First-principles data

| Compound | Space group | System | Theory | Remark | Surface energy γ [J/m²] |
|---|---|---|---|---|---|
| (10-11)-oriented Al6CuLa2Si4 surface | R-3m | d_slab = 10.8 Å | HSE06 | doubtful: it includes the strain energy of another functional's geometry | 1.18 |
| Ca2Mg4Zn | R-3m | (0001) surface, 7.4 Å film | LDA | - | 0.66 |
| TaNb2Mo3 | P4/mmm | (110) surface, 6.8 Å film | r2SCAN | - | 2.90 |
| AgNiO2 (silver nickel oxide) | C2/c | (001) slab, d_slab = 7.4 Å | HSE06 | doubtful: it includes the strain energy of another functional's geometry | 0.40 |
| (110)-oriented B1 gallium mononitride surface | - | d_slab = 7.5 Å | PBEsol | - | 2.03 |
| YNi4Ga2Al | R-3m | (10-10) surface, 4.6 Å film | r2SCAN | - | 1.59 |
| (11-20)-oriented CuNiCo2 surface | R3m | d_slab = 6.2 Å | PBEsol | - | 2.62 |
| (11-20)-oriented Bi2AuPt surface | R-3m | d_slab = 4.0 Å | r2SCAN | - | 0.64 |
| (10-10)-oriented AlTaTi surface | P6_3/mmc | d_slab = 15.8 Å | HSE06 | doubtful: it includes the strain energy of another functional's geometry | 2.66 |
| (100)-oriented Al2AuPtCa surface | P4/nmm | d_slab = 4.3 Å | r2SCAN | - | 1.06 |
| (100)-oriented ordered HgSe0.4Te0.6 surface | I-4m2 | d_slab = 6.8 Å | r2SCAN | - | 0.18 |
| (110)-oriented Zn2PAt surface | I-42d | d_slab = 8.5 Å | PET-MAD-S 1.6 (machine-learned potential) | - | 0.39 |